Simulation summary

DFT-r2SCAN predicts that WNb [Cmm2, No. 35] has a mass per unit volume of 13.67 g cm⁻³, an average nearest-neighbor distance ⟨d_NN⟩ of 2.769 Å, a unit-cell parameter a of 3.220 Å, a lattice parameter b of 4.554 Å, a cell parameter along the c axis of 18.34 Å and a ⟨d⟩ from the Nb site to its 8 NNs of 2.808 Å.
DFT-HSE06 predicts that Li₆PO₅Br [F4̄3m, No. 216] (+1% biaxial strain parallel to (001)) has a mass per unit volume of 2.692 g cm⁻³, an average nearest-neighbor distance ⟨d_NN⟩ of 1.858 Å, a minimum first-shell distance around Li of 1.926 Å, a longest Li bond length in the first coordination shell of 1.974 Å and a strain component in the direction normal to (001) of -0.740 %.
DFT-r2SCAN gives rocksalt indium monoarsenide [Fm3̄m, No. 225] a mass per unit volume of 6.866 g cm⁻³, an average nearest-neighbor distance ⟨d_NN⟩ of 2.842 Å, a unit-cell parameter a of 5.683 Å and a ⟨d⟩ from the As site to its 6 NNs of 2.842 Å. In experiments on InAs (cubic -43m, F-43m), the density is 5672 kg/m³.
DFT-r2SCAN gives SrCaCuO₂F₂ [Cmcm, No. 63] a mass per unit volume of 4.639 g cm⁻³, an average nearest-neighbor distance ⟨d_NN⟩ of 2.201 Å, a unit-cell parameter a of 5.530 Å, a lattice parameter b of 12.29 Å, a cell parameter along the c axis of 5.504 Å and a ⟨d⟩ from the Ca site to its 8 NNs of 2.461 Å.
DFT-PBEsol gives Pt₃PdNi₄ [Pmm2, No. 25] a mass per unit volume of 14.96 g cm⁻³, an average nearest-neighbor distance ⟨d_NN⟩ of 2.519 Å, a unit-cell parameter a of 2.668 Å, a lattice parameter b of 3.602 Å, a cell parameter along the c axis of 10.70 Å and a ⟨d⟩ from the Pt site to its 12 NNs of 2.667 Å.
DFT-PBEsol predicts that sodium monoxide [P4₂/mnm, No. 136] has a mass per unit volume of 2.074 g cm⁻³, an average nearest-neighbor distance ⟨d_NN⟩ of 2.284 Å, a unit-cell parameter a of 5.224 Å, a cell parameter along the c axis of 3.636 Å and a ⟨d⟩ from the Na site to its 3 NNs of 2.295 Å. As measured, Na2O (fluorite, Fm-3m) has a density of 2.39 g/cm³ (X-ray).
DFT-r2SCAN predicts that Mn₄Co₈Pb₃Si [R3̄m, No. 166] has a mass per unit volume of 10.54 g cm⁻³, an average nearest-neighbor distance ⟨d_NN⟩ of 2.472 Å, a unit-cell parameter a of 4.192 Å, a cell parameter along the c axis of 41.66 Å and a ⟨d⟩ from the Pb site to its 8 NNs of 2.615 Å.
DFT-r2SCAN predicts that Re3ZrS4Te4 [R3m] has a mass per unit volume of 7.626 g cm⁻³, an average nearest-neighbor distance ⟨d_NN⟩ of 2.504 Å, a unit-cell parameter a of 7.042 Å, a cell parameter along the c axis of 19.60 Å and a ⟨d⟩ from the Zr site to its 6 NNs of 2.729 Å.
DFT-r2SCAN predicts that Sc₄RhPt₂Ga [R3̄m, No. 166] has a mass per unit volume of 8.674 g cm⁻³, an average nearest-neighbor distance ⟨d_NN⟩ of 2.807 Å, a unit-cell parameter a of 4.643 Å, a cell parameter along the c axis of 22.85 Å and a ⟨d⟩ from the Pt site to its 14 NNs of 3.036 Å.
DFT-r2SCAN gives VReFe₄ [F4̄3m, No. 216] a mass per unit volume of 10.23 g cm⁻³, an average nearest-neighbor distance ⟨d_NN⟩ of 2.498 Å, a unit-cell parameter a of 6.688 Å and a ⟨d⟩ from the Re site to its 16 NNs of 2.804 Å.
DFT-r2SCAN gives NbSTe [Imma, No. 74] a mass per unit volume of 6.024 g cm⁻³, an average nearest-neighbor distance ⟨d_NN⟩ of 2.552 Å, a unit-cell parameter a of 5.950 Å, a lattice parameter b of 8.032 Å, a cell parameter along the c axis of 5.827 Å and a ⟨d⟩ from the Nb site to its 2 NNs of 2.381 Å.
DFT-PBEsol predicts that Er₃GaO [Pm3̄m, No. 221] has a mass per unit volume of 9.725 g cm⁻³, an average nearest-neighbor distance ⟨d_NN⟩ of 2.516 Å, a unit-cell parameter a of 4.646 Å and a ⟨d⟩ from the Er site to its 2 NNs of 2.323 Å.
DFT-r2SCAN predicts that B1 lead monosulfide (-0.5% biaxial strain parallel to (110)) has a mass per unit volume of 7.498 g cm⁻³, an average nearest-neighbor distance ⟨d_NN⟩ of 2.972 Å, a minimum first-shell distance around S of 2.972 Å, a longest S bond length in the first coordination shell of 2.986 Å and a strain component in the direction normal to (110) of 0.384 %. In experiments on unstrained PbS (cubic, Fm-3m), the density is 7500 kg/m³ (299 K).
DFT-r2SCAN gives Li3AgLu4Se8 [P-3m1] a mass per unit volume of 6.702 g cm⁻³, an average nearest-neighbor distance ⟨d_NN⟩ of 2.813 Å, a unit-cell parameter a of 7.916 Å, a cell parameter along the c axis of 6.668 Å and a ⟨d⟩ from the Se site to its 6 NNs of 2.829 Å.
DFT-PBEsol gives B2 NiMn (-0.5% biaxial strain parallel to (001)) a mass per unit volume of 7.989 g cm⁻³, an average nearest-neighbor distance ⟨d_NN⟩ of 2.485 Å, a minimum first-shell distance around Ni of 2.485 Å, a longest Ni bond length in the first coordination shell of 2.485 Å and a strain component in the direction normal to (001) of 0.972 %.
DFT-r2SCAN gives NbAg₂ [P6/mmm, No. 191] a mass per unit volume of 9.987 g cm⁻³, an average nearest-neighbor distance ⟨d_NN⟩ of 2.696 Å, a unit-cell parameter a of 4.689 Å, a cell parameter along the c axis of 2.696 Å and a ⟨d⟩ from the Ag site to its 11 NNs of 2.878 Å.
DFT-PBEsol predicts that ZnCu₂Ag [P4/mmm, No. 123] has a mass per unit volume of 9.433 g cm⁻³, an average nearest-neighbor distance ⟨d_NN⟩ of 2.642 Å, a unit-cell parameter a of 3.788 Å, a cell parameter along the c axis of 3.685 Å and a ⟨d⟩ from the Zn site to its 12 NNs of 2.654 Å.
DFT-r2SCAN predicts that Mg₂Au₂Ga [Fdd2, No. 43] has a mass per unit volume of 9.201 g cm⁻³, an average nearest-neighbor distance ⟨d_NN⟩ of 2.681 Å, a unit-cell parameter a of 9.570 Å, a lattice parameter b of 14.21 Å, a cell parameter along the c axis of 5.440 Å and a shortest distance between gold and a neighbouring atom of 2.582 Å.
DFT-PBEsol gives Mn₂Fe₅Ni [P4mm, No. 99] a mass per unit volume of 8.526 g cm⁻³, an average nearest-neighbor distance ⟨d_NN⟩ of 2.411 Å, a unit-cell parameter a of 2.790 Å, a cell parameter along the c axis of 11.20 Å and a ⟨d⟩ from the Ni site to its 8 NNs of 2.446 Å.
DFT-r2SCAN gives FeInSi₂ [Cmcm, No. 63] a mass per unit volume of 6.376 g cm⁻³, an average nearest-neighbor distance ⟨d_NN⟩ of 2.421 Å, a unit-cell parameter a of 3.600 Å, a lattice parameter b of 9.070 Å, a cell parameter along the c axis of 7.237 Å and a ⟨d⟩ from the In site to its 13 NNs of 2.913 Å.
DFT-r2SCAN gives RbCuScF₆ [P312, No. 149] a mass per unit volume of 3.321 g cm⁻³, an average nearest-neighbor distance ⟨d_NN⟩ of 2.117 Å, a unit-cell parameter a of 5.435 Å, a cell parameter along the c axis of 6.020 Å and a ⟨d⟩ from the Sc site to its 6 NNs of 2.031 Å.
DFT-r2SCAN predicts that CdNi2 [Pnma] has a mass per unit volume of 9.612 g cm⁻³, an average nearest-neighbor distance ⟨d_NN⟩ of 2.526 Å, a unit-cell parameter a of 5.300 Å, a lattice parameter b of 3.818 Å, a cell parameter along the c axis of 7.848 Å and a ⟨d⟩ from the Cd site to its 12 NNs of 2.676 Å.
DFT-r2SCAN predicts that Zr2Au2Al3Ga [Fmmm] has a mass per unit volume of 8.684 g cm⁻³, an average nearest-neighbor distance ⟨d_NN⟩ of 2.869 Å, a unit-cell parameter a of 7.948 Å, a lattice parameter b of 8.276 Å, a cell parameter along the c axis of 8.455 Å and a ⟨d⟩ from the Zr site to its 12 NNs of 2.909 Å.
DFT-r2SCAN gives CaCu₄In [F4̄3m, No. 216] (+2% biaxial strain parallel to (110)) a mass per unit volume of 7.115 g cm⁻³, an average nearest-neighbor distance ⟨d_NN⟩ of 2.670 Å, a minimum first-shell distance around In of 2.946 Å, a longest In bond length in the first coordination shell of 3.158 Å and a strain component in the direction normal to (110) of -1.528 %.
DFT-r2SCAN gives nickel monoselenide [Cmcm, No. 63] a mass per unit volume of 7.519 g cm⁻³, an average nearest-neighbor distance ⟨d_NN⟩ of 2.484 Å, a unit-cell parameter a of 3.654 Å, a lattice parameter b of 6.324 Å, a cell parameter along the c axis of 5.263 Å and a ⟨d⟩ from the Ni site to its 6 NNs of 2.486 Å. Experiment gives NiSe (phase not stated) a density of 7.2 g/cm³ (300 K).
DFT-PBEsol gives BaCeAuTe3 [Cmcm] a mass per unit volume of 7.495 g cm⁻³, an average nearest-neighbor distance ⟨d_NN⟩ of 2.932 Å, a unit-cell parameter a of 4.457 Å, a lattice parameter b of 14.92 Å, a cell parameter along the c axis of 11.43 Å and a ⟨d⟩ from the Ce site to its 6 NNs of 3.144 Å.
DFT-PBEsol predicts that LaMn₂Si₂N [Cmmm, No. 65] has a mass per unit volume of 6.372 g cm⁻³, an average nearest-neighbor distance ⟨d_NN⟩ of 2.240 Å, a unit-cell parameter a of 5.583 Å, a lattice parameter b of 5.591 Å, a cell parameter along the c axis of 5.326 Å and a ⟨d⟩ from the Si site to its 5 NNs of 2.445 Å.
DFT-r2SCAN gives Sc₃Ni₂Hg [P4/mmm, No. 123] a mass per unit volume of 7.175 g cm⁻³, an average nearest-neighbor distance ⟨d_NN⟩ of 2.781 Å and a ⟨d⟩ from the Ni site to its 8 NNs of 2.737 Å.
DFT-r2SCAN predicts that Pt2Ge [P63/mmc] has a mass per unit volume of 16.34 g cm⁻³, an average nearest-neighbor distance ⟨d_NN⟩ of 2.566 Å, a unit-cell parameter a of 4.180 Å, a cell parameter along the c axis of 6.217 Å and a mean distance between the Pt site and its first-shell neighbors of 2.854 Å.
DFT-r2SCAN gives Li4PtO4 [I4/m] a mass per unit volume of 5.375 g cm⁻³, an average nearest-neighbor distance ⟨d_NN⟩ of 1.938 Å and a ⟨d⟩ from the Pt site to its 4 NNs of 1.932 Å.
DFT-PBEsol gives LiTmNiSn [F4̄3m, No. 216] a mass per unit volume of 8.669 g cm⁻³, an average nearest-neighbor distance ⟨d_NN⟩ of 2.801 Å, a unit-cell parameter a of 6.469 Å and a ⟨d⟩ from the Tm site to its 8 NNs of 2.801 Å.
DFT-r2SCAN gives Al2SSe2 [Immm] a mass per unit volume of 4.078 g cm⁻³, an average nearest-neighbor distance ⟨d_NN⟩ of 2.470 Å, a unit-cell parameter a of 3.515 Å, a lattice parameter b of 5.190 Å, a cell parameter along the c axis of 10.89 Å and a ⟨d⟩ from the Al site to its 6 NNs of 2.517 Å.